Within r2SCAN+rVV10, the (11-28) face of ordered CaSe0.5S0.5 (P63/mmc, #194) is found to have a surface energy of 0.9 J/m2.
The (100) face of CaRhH3 (Pm-3m, #221) (alternate slab termination) was studied in r²SCAN, where its surface energy equals 1.4 J/m2.
The (31-1) face of LaNb3O9 (C2/m, #12) was studied in r²SCAN, where its surface energy equals 0.9 J/m2.
Within r²SCAN, the (203) face of ScAg3Hg2 (P4/mmm, #123) is found to have a surface energy of 1.0 J/m2.
Within r²SCAN, the (10-13) surface of YNb3Se6 (P6322) (remark: may be polar) is found to have a surface energy of 1.0 J/m2.
The (0001) face of Fe2Co3Ga (P-3m1, #164) was studied in r²SCAN, where its surface energy equals 2.5 J/m2.
Within r²SCAN, the (114) face of MnCo4Ge6 (I-42m, #121) is found to have a surface energy of 1.4 J/m2.
The (130) face of Sc3Ti2Ge3 (Cmcm, #63) was studied in r²SCAN, where its surface energy equals 1.3 J/m2.
The (10-17) face of NaAgCl2 (R-3m, #166) was studied in r²SCAN, where its surface energy equals 0.3 J/m2.
Within r2SCAN+U, the (10-17) surface of BaNi2V2O8 (R-3) is found to have a surface energy of 0.8 J/m2.
The (01-13) surface of Ni3Ru2Al6 (P-3m1) (no spin) was studied in r²SCAN, where its surface energy equals 2.1 J/m2.
The (10-1) face of Ti2TaN3 (C2/m, #12) was studied in r²SCAN, where its surface energy equals 1.4 J/m2.
Within r2SCAN+rVV10, the (100) face of cubic RbNbO3 (remark: perhaps lowered by a distortion) is found to have a surface energy of 1.0 J/m2.
Within r2SCAN+rVV10, the (210) face of KWO3 (Pm-3m, #221) is found to have a surface energy of 1.6 J/m2.
The (10-10) face of Ta4CN3 (P63/mmc, #194) was studied in r²SCAN, where its surface energy equals 2.8 J/m2.
The (310) face of Cd14SiTe16 (I-42m, #121) was studied in r2SCAN+rVV10 (remark: perhaps lowered by a distortion), where its surface energy equals 0.5 J/m2.